formula & space group & theory & cross-section at the first peak of the C K edge by the Bethe-Salpeter equation [Mb] \\
\hline
CH$_2$O$_2$F$_2$·HF & P2$_1$ & the Bethe-Salpeter equation for an X-ray absorption spectrum (on r2SCAN's bands) & 12.5 \\